Relaxed structures from a DFT study of Au on Si's site next to interstitial F in Si (Fd-3m)

They can include metastable forms and reference structures, such as a clean host or a free molecule. Learned potentials proposed many of the starting structures, and made any amorphous part.

A periodic cell (AuFSi255, charge -1, net moment 1 μB), relaxed in r2SCAN:
257
Lattice="-10.8885 10.8885 10.8885 10.8885 -10.8885 10.8885 10.8885 10.8885 -10.8885" pbc="T T T"
Si 9.532 9.529 -9.479
Si 10.783 8.245 -7.975
Si 9.468 6.797 -6.755
Si 6.803 9.533 -6.801
Si 5.441 5.448 -5.438
Si 10.885 5.452 -5.443
Si 8.125 8.161 -5.414
Si 5.443 10.892 -5.442
Si 4.082 4.088 -4.082
Si 9.532 4.089 -4.081
Si 6.779 6.812 -4.053
Si 12.251 6.816 -4.086
Si 4.084 9.528 -4.079
Si 9.524 9.534 -4.085
Si 6.805 12.254 -4.08
Si 5.446 2.73 -2.721
Si 10.89 2.723 -2.722
Si 16.33 2.728 -2.727
Si 2.72 5.444 -2.717
Si 13.608 5.447 -2.727
Si 8.166 5.451 -2.72
Si 5.427 8.169 -2.7
Si 10.886 8.174 -2.725
Si 2.726 10.888 -2.72
Si 8.165 10.89 -2.72
Si 5.445 13.616 -2.718
Si 4.094 1.366 -1.36
Si 9.53 1.366 -1.361
Si 14.978 1.364 -1.361
Si 1.362 4.08 -1.357
Si 6.81 4.091 -1.359
Si 12.251 4.086 -1.363
Si 9.529 6.813 -1.361
Si 14.97 6.801 -1.362
Si 1.363 9.528 -1.359
Si 6.801 9.534 -1.355
Si 4.081 12.259 -1.353
Si 4.072 6.807 -1.347
Si 10.89 0.003 -0.001
Si 16.342 0.004 0.002
Si 5.502 0.06 0.009
Si 2.724 2.718 0.003
Si 13.613 2.726 -0.001
Si 8.193 2.753 0
Si 0.012 5.444 0.012
Si 5.444 5.447 0.004
Si 10.895 5.455 -0.002
Si 2.72 8.171 0.01
Si 8.165 8.172 0.001
Si 13.599 8.158 -0.003
Si 5.444 10.896 0.005
Si 2.704 13.627 -0.012
Si 0.021 21.746 0.021
F 0.908 16.291 0.932
Si 4.15 -1.301 1.337
Si 9.528 -1.357 1.359
Si 14.975 -1.357 1.357
Si 1.369 1.353 1.369
Si 6.848 1.407 1.362
Si 12.252 1.365 1.359
Si 17.687 1.376 1.368
Si -1.357 4.08 1.363
Si 4.083 4.084 1.362
Si 9.543 4.104 1.362
Si 14.967 4.092 1.362
Si 1.37 6.807 1.371
Si 6.804 6.812 1.363
Si 12.245 6.81 1.363
Si -1.36 9.528 1.363
Si 4.082 9.537 1.366
Si 9.524 9.534 1.364
Si 1.35 12.26 1.351
Si 6.801 12.26 1.369
Si 4.05 15.02 1.362
Au 1.824 18.392 1.822
Si 5.462 -2.689 2.724
Si 16.33 -2.715 2.725
Si 2.725 -0.012 2.726
Si 8.178 0.016 2.722
Si 13.612 0 2.717
Si 19.044 0.016 2.725
Si 0.002 2.718 2.724
Si 5.445 2.727 2.723
Si 10.895 2.73 2.72
Si 16.327 2.734 2.721
Si -2.717 5.444 2.721
Si 2.73 5.445 2.731
Si 8.166 5.452 2.723
Si 13.609 5.453 2.723
Si 0.01 8.171 2.721
Si 5.446 8.174 2.727
Si 10.884 8.173 2.724
Si -2.721 10.887 2.727
Si 2.718 10.904 2.719
Si 8.164 10.896 2.727
Si -0.014 13.627 2.704
Si 5.423 13.633 2.704
Si 2.809 16.404 2.807
Si 1.362 15.021 4.048
Si 14.973 -4.08 4.085
Si 4.147 -4.037 4.147
Si 12.253 -1.381 4.061
Si 6.823 -1.347 4.085
Si -1.36 1.366 4.095
Si 4.078 1.362 4.079
Si 9.536 1.367 4.08
Si 14.974 1.361 4.077
Si -4.082 4.088 4.083
Si 1.361 4.084 4.083
Si 6.8 4.09 4.078
Si 12.253 4.087 4.082
Si -1.347 6.807 4.072
Si 4.09 6.81 4.091
Si 9.524 6.812 4.085
Si -4.08 9.528 4.084
Si 1.366 9.537 4.083
Si 6.807 9.534 4.092
Si -1.354 12.259 4.081
Si 4.077 12.269 4.077
Si 6.795 14.979 4.081
Si 1.336 -1.301 4.151
Si 10.887 -5.445 5.447
Si 8.171 -2.723 5.444
Si 13.611 -2.722 5.446
Si 5.442 0.003 5.442
Si 10.888 -0.034 5.409
Si -2.722 2.73 5.447
Si 2.722 2.727 5.446
Si 8.156 2.723 5.433
Si 13.614 2.718 5.435
Si -5.438 5.448 5.442
Si 0.003 5.447 5.444
Si 10.887 5.447 5.44
Si -2.7 8.169 5.427
Si 2.727 8.174 5.446
Si -5.443 10.892 5.443
Si 0.004 10.896 5.445
Si 5.441 10.903 5.442
Si -2.719 13.616 5.446
Si 2.703 13.634 5.423
Si 5.481 -5.429 5.482
Si 2.723 -2.69 5.462
Si 0.008 0.06 5.503
Si 5.453 5.45 5.454
Si 8.173 8.173 5.456
Si 12.258 1.302 6.748
Si 9.528 -6.807 6.811
Si 6.835 -4.079 6.835
Si 12.25 -4.084 6.807
Si 9.531 -1.372 6.799
Si 4.084 -1.347 6.823
Si 1.361 1.407 6.849
Si 6.8 1.361 6.801
Si -1.36 4.091 6.81
Si 4.077 4.09 6.8
Si 9.518 4.078 6.787
Si 14.975 4.081 6.798
Si -4.053 6.811 6.779
Si 1.362 6.812 6.804
Si 6.817 6.805 6.819
Si 12.25 6.808 6.797
Si -6.802 9.533 6.804
Si -1.356 9.534 6.802
Si 4.091 9.534 6.807
Si 9.54 9.523 6.824
Si -4.081 12.254 6.806
Si 1.368 12.261 6.801
Si 6.809 12.252 6.81
Si 4.08 14.979 6.795
Si 10.857 2.622 8.061
Si 13.606 5.44 8.146
Si -5.413 8.162 8.125
Si 10.888 -8.172 8.173
Si 8.186 -5.442 8.187
Si 5.444 -2.723 8.172
Si 10.893 -2.723 8.17
Si 2.721 0.015 8.178
Si 8.152 -0.022 8.153
Si 5.431 2.722 8.156
Si 0 2.753 8.194
Si 8.183 5.44 8.184
Si -2.72 5.451 8.166
Si 2.722 5.452 8.167
Si 0.001 8.172 8.166
Si 5.455 8.173 8.173
Si 10.919 8.169 8.185
Si -2.72 10.89 8.166
Si 2.726 10.896 8.165
Si 8.174 10.889 8.175
Si 12.23 3.953 9.366
Si 9.546 -9.546 9.546
Si 6.811 -6.807 9.529
Si 9.543 -4.082 9.544
Si 1.359 -1.357 9.528
Si 6.799 -1.372 9.532
Si 9.508 1.331 9.509
Si -1.361 1.365 9.53
Si 4.079 1.367 9.537
Si -4.08 4.089 9.532
Si 1.361 4.105 9.544
Si 6.785 4.078 9.519
Si -6.753 6.796 9.467
Si -1.362 6.813 9.529
Si 4.084 6.812 9.525
Si -9.48 9.528 9.533
Si -4.086 9.534 9.525
Si 1.363 9.534 9.524
Si 6.823 9.523 9.541
Si 9.555 6.812 9.557
Si 10.679 5.081 10.683
Si -7.974 8.244 10.782
Si 8.173 -8.172 10.889
Si 5.446 -5.445 10.888
Si 8.169 -2.723 10.894
Si -0.001 0.003 10.89
Si 5.407 -0.036 10.888
Si 10.884 -0.001 10.884
Si 8.055 2.618 10.857
Si -2.722 2.723 10.89
Si 2.719 2.73 10.895
Si 5.439 5.447 10.888
Si -5.442 5.452 10.885
Si -0.003 5.456 10.896
Si -2.725 8.174 10.887
Si 2.723 8.173 10.885
Si 8.184 8.169 10.92
Si 9.36 3.947 12.229
Si 1.363 6.811 12.246
Si 6.806 -4.084 12.251
Si 4.059 -1.382 12.254
Si 6.744 1.299 12.259
Si 1.358 1.365 12.252
Si -1.363 4.086 12.252
Si 4.081 4.087 12.254
Si -4.086 6.816 12.252
Si 6.796 6.807 12.251
Si 5.445 -2.722 13.612
Si 2.716 0 13.613
Si -0.002 2.725 13.614
Si 5.434 2.718 13.614
Si -2.728 5.447 13.609
Si 8.146 5.439 13.605
Si 2.722 5.453 13.61
Si -0.003 8.159 13.601
Si 4.085 -4.08 14.974
Si 1.356 -1.357 14.975
Si -1.361 1.363 14.979
Si 4.076 1.361 14.975
Si 1.361 4.092 14.968
Si 6.797 4.081 14.975
Si -1.362 6.801 14.97
Si 2.724 -2.715 16.331
Si 0.001 0.003 16.343
Si -2.727 2.728 16.331
Si 2.72 2.734 16.328
Si 1.367 1.376 17.689
Si 2.724 0.016 19.045

A periodic cell (AuFSi255, charge -1, net moment 1 μB), relaxed in HSE06:
257
Lattice="-10.8781 10.8781 10.8781 10.8781 -10.8781 10.8781 10.8781 10.8781 -10.8781" pbc="T T T"
Si 9.519 9.549 -9.501
Si 8.163 10.928 -8.153
Si 10.876 8.179 -8.138
Si 9.519 6.816 -6.768
Si 6.836 9.54 -6.777
Si 13.735 7.994 -5.46
Si 8.161 8.163 -5.389
Si 5.45 10.885 -5.432
Au 10.158 11.355 -4.962
Si 9.514 4.077 -4.078
Si 6.785 6.787 -4.079
Si 12.247 6.778 -4.085
Si 4.087 9.52 -4.078
Si 6.817 12.239 -4.078
Si 9.439 9.408 -3.879
Si 10.878 2.721 -2.719
Si 8.156 5.437 -2.717
Si 13.603 5.43 -2.717
Si 10.892 8.096 -2.665
Si 5.437 8.159 -2.709
Si 2.723 10.877 -2.721
Si 5.442 13.591 -2.726
Si 8.098 10.85 -2.648
Si 9.522 1.36 -1.359
Si 20.392 1.361 -1.362
Si 6.799 4.077 -1.359
Si 12.237 4.076 -1.355
Si 4.075 6.798 -1.358
Si 1.36 9.521 -1.361
Si 12.234 9.514 -1.358
Si 4.078 12.237 -1.36
Si 1.357 14.964 -1.353
Si 6.8 14.954 -1.363
Si 4.083 17.666 -1.373
Si 9.526 6.756 -1.328
Si 6.738 9.526 -1.299
Si 9.49 12.236 -1.345
Si 10.882 0 0
Si 16.305 0.006 -0.007
Si 2.725 2.723 -0.009
Si 8.161 2.719 0.003
Si 13.596 2.718 0
Si 5.438 5.439 0.001
Si 10.875 5.41 0.03
Si 2.714 8.159 0.003
Si 8.155 8.155 -0.004
Si 5.393 10.879 0.045
Si 10.871 10.879 -0.004
Si 2.716 13.591 -0.006
Si 8.149 13.597 0.015
Si 0.003 16.326 0.009
Si 1.369 1.355 1.339
Si 17.664 1.36 1.349
Si 4.083 14.944 1.348
Si 9.522 -1.356 1.362
Si 14.967 -1.361 1.366
Si 6.803 1.363 1.361
Si 12.241 1.357 1.364
Si 4.078 4.08 1.362
Si 9.518 4.06 1.381
Si 14.953 4.081 1.359
Si 1.356 6.8 1.358
Si 6.801 6.797 1.361
Si 12.234 6.798 1.36
Si 4.05 9.517 1.388
Si 9.514 9.516 1.356
Si 1.355 12.237 1.359
Si 6.787 12.236 1.37
Si -1.363 14.967 1.366
Si 1.368 17.689 1.372
Si 2.855 -0.02 2.556
Si 10.881 -2.705 2.734
Si 16.341 -2.701 2.738
Si 8.161 0.001 2.72
Si 13.604 0.001 2.723
Si 5.433 2.717 2.725
Si 10.88 2.707 2.733
Si 16.315 2.73 2.719
Si 0.014 2.775 2.656
Si 2.718 5.442 2.723
Si 8.155 5.435 2.724
Si 13.593 5.443 2.72
Si -0.005 8.157 2.72
Si 5.438 8.158 2.722
Si 10.873 8.159 2.718
Si 2.7 10.878 2.736
Si 8.158 10.875 2.719
Si -0.003 13.598 2.716
Si 5.437 13.593 2.728
Si -2.712 16.335 2.732
Si 2.728 16.296 2.709
Si 1.723 -1.572 3.868
Si -1.437 1.561 3.97
Si 4.185 17.567 4.047
Si 9.522 -4.077 4.083
Si 14.967 -4.073 4.078
Si 6.803 -1.365 4.074
Si 12.242 -1.349 4.09
Si 4.068 1.341 4.065
Si 9.517 1.357 4.088
Si 14.965 1.361 4.081
Si 1.356 4.082 4.074
Si 6.794 4.079 4.083
Si 12.238 4.078 4.082
Si -1.364 6.795 4.076
Si 4.082 6.799 4.08
Si 9.516 6.797 4.08
Si -4.079 9.519 4.077
Si 1.351 9.515 4.087
Si 6.799 9.517 4.08
Si -1.363 12.239 4.074
Si 4.075 12.234 4.085
Si -4.08 14.966 4.08
Si 1.361 14.951 4.078
F 1.371 -0.456 4.989
Si 10.882 -5.438 5.439
Si 16.305 -5.446 5.445
Si 8.161 -2.719 5.44
Si 13.604 -2.716 5.439
Si 5.433 -0.011 5.428
Si 10.88 0.008 5.447
Si 2.675 2.686 5.437
Si 8.153 2.718 5.443
Si 13.601 2.719 5.438
Si -2.78 2.79 5.412
Si -0.008 5.435 5.44
Si 5.431 5.434 5.445
Si 10.875 5.437 5.439
Si -2.721 8.158 5.436
Si 2.72 8.156 5.441
Si 8.155 8.154 5.441
Si 13.578 8.175 5.439
Si -0.003 10.879 5.434
Si 5.439 10.874 5.441
Si 10.876 10.873 5.44
Si -2.721 13.6 5.433
Si 2.719 13.595 5.442
Si 0.002 16.308 5.439
Si 9.522 -6.798 6.798
Si 6.803 -4.078 6.802
Si 12.241 -4.075 6.796
Si 4.067 -1.374 6.779
Si 9.517 -1.35 6.796
Si 6.787 1.355 6.794
Si 12.24 1.366 6.805
Si -1.388 4.094 6.797
Si 4.059 4.058 6.78
Si 9.514 4.08 6.803
Si 14.956 4.079 6.798
Si -4.091 6.81 6.797
Si 1.36 6.793 6.796
Si 6.794 6.796 6.802
Si 12.233 6.798 6.798
Si -1.349 9.514 6.788
Si 4.079 9.516 6.801
Si 9.515 9.514 6.8
Si -4.076 12.239 6.792
Si 1.354 12.237 6.797
Si 6.802 12.231 6.8
Si 4.087 14.947 6.801
Si 1.293 1.441 6.878
Si 10.88 -2.706 8.146
Si 2.674 -0.001 8.123
Si -2.696 10.882 8.135
Si 10.878 -8.158 8.16
Si 8.161 -5.436 8.158
Si 13.596 -5.439 8.157
Si 5.433 -2.714 8.155
Si 8.153 0.004 8.157
Si 5.422 2.713 8.152
Si 10.876 2.725 8.164
Si -0.042 2.779 8.218
Si 2.714 5.427 8.155
Si 8.155 5.44 8.166
Si 13.594 5.433 8.152
Si -2.729 5.455 8.158
Si -5.441 8.167 8.154
Si 0.007 8.157 8.156
Si 5.44 8.158 8.165
Si 10.875 8.155 8.159
Si 2.714 10.878 8.153
Si 8.157 10.873 8.161
Si -5.436 13.599 8.151
Si 5.442 13.591 8.16
Si 6.799 -6.798 9.516
Si 12.237 -6.794 9.515
Si 4.078 -4.076 9.519
Si 9.519 -4.057 9.499
Si 6.794 -1.356 9.517
Si 4.058 1.34 9.495
Si 9.514 1.364 9.519
Si 6.788 4.076 9.515
Si -1.355 6.803 9.517
Si 4.076 6.792 9.515
Si 9.515 6.805 9.528
Si -4.041 9.517 9.481
Si 1.364 9.517 9.52
Si 6.798 9.519 9.527
Si -6.791 12.24 9.508
Si 4.071 12.235 9.512
Si 1.346 4.115 9.554
Si 10.875 -5.409 10.849
Si -5.376 10.886 10.818
Si 8.156 -8.156 10.876
Si 5.438 -5.437 10.877
Si 2.718 -2.716 10.88
Si 8.155 -2.715 10.873
Si 5.43 0.006 10.872
Si 10.875 0.001 10.876
Si 2.714 2.716 10.866
Si 8.155 2.727 10.879
Si -5.435 5.433 10.872
Si 5.44 5.443 10.881
Si -0.001 5.467 10.906
Si -8.15 8.148 10.857
Si -2.705 8.162 10.871
Si 2.725 8.158 10.883
Si 8.166 8.171 10.896
Si -6.695 9.486 12.13
Si 9.525 -6.766 12.195
Si 6.801 -4.078 12.236
Si 4.082 -1.359 12.237
Si 9.516 -1.359 12.236
Si 1.36 1.357 12.231
Si 6.794 1.363 12.234
Si -1.355 4.078 12.241
Si 4.076 4.076 12.231
Si -4.055 6.784 12.223
Si 6.801 6.807 12.246
Si 1.361 6.818 12.257
Si 8.154 -5.443 13.594
Si 5.438 -2.717 13.596
Si 2.72 0.002 13.595
Si 8.155 0.002 13.593
Si 0.007 2.717 13.596
Si 5.44 2.726 13.597
Si -2.705 5.432 13.601
Si 2.725 5.444 13.597
Si -5.406 8.139 13.578
Si 6.738 -6.739 14.965
Si 4.05 -4.051 14.956
Si 1.351 -1.353 14.954
Si -1.348 1.349 14.953
Si 4.079 1.362 14.954
Si -4.04 4.042 14.956
Si 1.364 4.081 14.955
Si 5.394 -5.394 16.318
Si 5.439 0.002 16.313
Si -2.696 2.696 16.32
Si 2.714 2.714 16.316
Si -5.375 5.378 16.326
Si 4.075 -1.354 17.673
Si 1.354 1.358 17.676
Si 4.07 4.073 17.674
Si 2.719 0.003 19.034
Si 1.361 -1.361 20.39
Si 0.002 0 21.747

A periodic cell (AuFSi255, charge +1, net moment 1 μB), relaxed in DD-r2SCAN (8.5% exact exchange):
257
Lattice="-10.8755 10.8755 10.8755 10.8755 -10.8755 10.8755 10.8755 10.8755 -10.8755" pbc="T T T"
Si 8.164 10.86 -8.156
Si 10.804 8.255 -7.973
Si 9.489 6.77 -6.766
Si 5.435 5.438 -5.437
Si 10.87 5.443 -5.413
Si 8.136 8.156 -5.423
Si 5.437 10.875 -5.437
Si 4.077 4.079 -4.079
Si 9.511 4.074 -4.067
Si 14.946 4.082 -4.078
Si 6.784 6.795 -4.065
Si 12.236 6.802 -4.062
Si 4.079 9.514 -4.078
Si 9.511 9.515 -4.072
Si 6.796 12.234 -4.078
Si 4.079 14.952 -4.081
Si 5.438 2.722 -2.722
Si 10.877 2.718 -2.715
Si 16.313 2.718 -2.72
Si 2.719 5.436 -2.718
Si 8.153 5.44 -2.714
Si 13.594 5.437 -2.71
Si 5.43 8.158 -2.711
Si 10.87 8.161 -2.71
Si 8.152 10.877 -2.714
Si 5.437 13.596 -2.718
Si 4.076 1.364 -1.363
Si 9.518 1.359 -1.358
Si 14.955 1.36 -1.361
Si 6.796 4.079 -1.357
Si 12.235 4.077 -1.355
Si 17.674 4.075 -1.358
Si 4.074 6.796 -1.356
Si 9.513 6.799 -1.355
Si 14.954 6.793 -1.352
Si 1.362 9.514 -1.359
Si 6.793 9.517 -1.356
Si 12.232 9.516 -1.352
Si 4.077 12.236 -1.362
Si 1.355 20.366 -1.338
Si 0.012 -0.007 0.013
Si 10.88 0.001 -0.001
Si 5.496 0.062 -0.019
Si 2.719 2.722 -0.002
Si 8.177 2.74 -0.003
Si 13.597 2.718 0.001
Si 19.035 2.712 0.001
Si 0 5.435 0.001
Si 5.437 5.44 0.001
Si 10.88 5.444 0
Si 2.718 8.157 0.003
Si 8.153 8.16 0.003
Si 13.588 8.15 0.003
Si 5.433 10.878 0
Si 2.693 13.588 -0.015
F 0.751 16.939 0.751
Si 4.062 14.974 1.319
Si 14.954 -1.358 1.357
Si 4.167 -1.28 1.376
Si 1.363 1.367 1.363
Si 6.832 1.394 1.366
Si 12.238 1.359 1.359
Si 17.678 1.351 1.358
Si 4.076 4.082 1.357
Si 9.527 4.091 1.362
Si 14.957 4.074 1.361
Si 1.356 6.798 1.357
Si 6.795 6.8 1.36
Si 12.233 6.797 1.363
Si -1.36 9.514 1.363
Si 4.078 9.517 1.36
Si 9.51 9.521 1.361
Si 1.353 12.225 1.354
Si 6.789 12.244 1.355
Si -1.338 20.365 1.355
Au 2.172 18.513 2.172
Si 5.497 -2.685 2.731
Si 16.308 -2.72 2.718
Si 2.734 0.037 2.735
Si 8.175 0.011 2.714
Si 13.596 -0.001 2.717
Si -0.003 2.722 2.72
Si 5.442 2.731 2.715
Si 10.883 2.723 2.716
Si 16.319 2.713 2.72
Si -2.719 5.436 2.72
Si 2.712 5.438 2.713
Si 8.158 5.444 2.717
Si 13.598 5.438 2.719
Si 0.002 8.157 2.719
Si 5.437 8.158 2.719
Si 10.872 8.161 2.72
Si 2.715 10.874 2.716
Si 8.149 10.883 2.721
Si -0.016 13.588 2.694
Si 5.422 13.607 2.716
Si 2.832 16.272 2.834
Si 14.952 -4.079 4.08
Si 4.137 -4.018 4.138
Si 12.239 -1.373 4.066
Si 17.67 -1.364 4.077
Si 6.835 -1.336 4.099
Si -1.364 1.364 4.076
Si 4.094 1.382 4.095
Si 9.527 1.363 4.073
Si 14.956 1.357 4.076
Si -4.079 4.078 4.077
Si 1.356 4.082 4.077
Si 6.795 4.087 4.072
Si 12.239 4.079 4.076
Si -1.356 6.796 4.075
Si 4.066 6.8 4.067
Si 9.514 6.802 4.077
Si -4.079 9.514 4.08
Si 1.359 9.516 4.079
Si 6.794 9.52 4.078
Si -1.363 12.236 4.078
Si 4.07 12.241 4.071
Si -4.082 14.952 4.08
Si 1.318 14.973 4.064
Si 1.376 -1.28 4.168
Si 10.878 -5.442 5.441
Si 8.173 -2.722 5.444
Si 13.594 -2.721 5.438
Si 5.445 0.006 5.446
Si 10.876 -0.022 5.415
Si -2.723 2.722 5.439
Si 2.715 2.731 5.443
Si 8.148 2.713 5.42
Si 13.596 2.716 5.433
Si -5.438 5.438 5.436
Si 0 5.44 5.438
Si 5.419 5.439 5.42
Si 10.872 5.435 5.429
Si -2.712 8.158 5.431
Si 2.718 8.158 5.437
Si 8.155 8.159 5.438
Si 13.593 8.156 5.433
Si -5.438 10.875 5.438
Si -0.001 10.878 5.434
Si 5.435 10.881 5.436
Si 10.873 10.873 5.441
Si -2.719 13.596 5.438
Si 2.716 13.607 5.424
Si 8.155 13.593 5.439
Si 5.472 -5.449 5.472
Si 2.731 -2.685 5.498
Si -0.02 0.061 5.496
Si 9.516 -6.8 6.799
Si 6.815 -4.068 6.816
Si 12.237 -4.081 6.798
Si 9.526 -1.365 6.799
Si 4.098 -1.336 6.836
Si 12.238 1.323 6.76
Si 1.365 1.394 6.833
Si 6.799 1.363 6.8
Si -1.358 4.079 6.796
Si 4.071 4.087 6.796
Si 9.503 4.068 6.771
Si -4.066 6.795 6.785
Si 1.359 6.8 6.796
Si 6.768 6.8 6.769
Si 12.232 6.793 6.786
Si -1.357 9.517 6.794
Si 4.077 9.52 6.795
Si 9.519 9.513 6.803
Si -4.079 12.234 6.797
Si 1.354 12.243 6.79
Si 6.796 12.234 6.797
Si 8.148 -0.018 8.149
Si 5.42 2.713 8.149
Si 10.846 2.653 8.087
Si 8.104 5.413 8.104
Si 13.579 5.429 8.146
Si -5.424 8.156 8.137
Si 2.72 10.883 8.15
Si 8.166 -5.443 8.167
Si 5.443 -2.722 8.174
Si 10.881 -2.722 8.16
Si 2.713 0.011 8.176
Si 13.593 -0.003 8.154
Si -0.004 2.74 8.178
Si -2.715 5.44 8.154
Si 2.716 5.444 8.159
Si 10.875 8.136 8.158
Si 0.002 8.16 8.154
Si 5.437 8.159 8.156
Si -8.156 10.86 8.164
Si -2.715 10.877 8.153
Si 8.159 10.872 8.16
Si 12.211 3.989 9.419
Si 9.445 6.776 9.446
Si 12.233 -6.798 9.515
Si 9.52 -4.077 9.521
Si 6.798 -1.365 9.527
Si 9.502 1.335 9.503
Si -1.359 1.359 9.519
Si 4.072 1.363 9.528
Si -4.068 4.074 9.512
Si 1.361 4.091 9.528
Si 6.771 4.068 9.504
Si -6.767 6.77 9.49
Si -1.356 6.799 9.513
Si 4.076 6.802 9.515
Si -4.073 9.515 9.512
Si 1.36 9.521 9.511
Si 6.802 9.513 9.52
Si 9.521 12.225 9.521
Si 10.661 5.202 10.662
Si 8.086 2.653 10.847
Si -7.974 8.256 10.804
Si 5.441 -5.442 10.879
Si 8.159 -2.722 10.882
Si -0.002 0.001 10.881
Si 5.414 -0.022 10.876
Si 10.869 -0.008 10.87
Si -2.716 2.718 10.877
Si 2.715 2.723 10.884
Si -5.415 5.443 10.871
Si -0.001 5.444 10.881
Si 5.429 5.435 10.872
Si 8.157 8.136 10.875
Si -2.711 8.161 10.871
Si 2.719 8.161 10.873
Si 5.44 10.873 10.874
Si 9.514 -6.798 12.234
Si 6.798 -4.081 12.238
Si 4.065 -1.373 12.24
Si 6.759 1.323 12.239
Si 1.358 1.359 12.239
Si 9.418 3.99 12.212
Si -1.356 4.077 12.236
Si 4.075 4.079 12.24
Si -4.063 6.802 12.237
Si 1.362 6.797 12.234
Si 6.785 6.793 12.233
Si -1.353 9.516 12.233
Si 5.438 -2.721 13.595
Si 2.716 -0.001 13.596
Si 8.153 -0.003 13.594
Si 0 2.718 13.598
Si 5.432 2.716 13.596
Si -2.711 5.437 13.595
Si 2.718 5.438 13.598
Si 8.146 5.429 13.579
Si 0.002 8.15 13.589
Si -4.079 4.082 14.947
Si 4.079 -4.079 14.953
Si 1.356 -1.358 14.954
Si -1.361 1.36 14.955
Si 4.075 1.357 14.957
Si 1.36 4.074 14.958
Si -1.353 6.793 14.955
Si 2.719 2.713 16.319
Si 4.076 -1.364 17.67
Si 1.358 1.352 17.679
Si 0 2.712 19.036
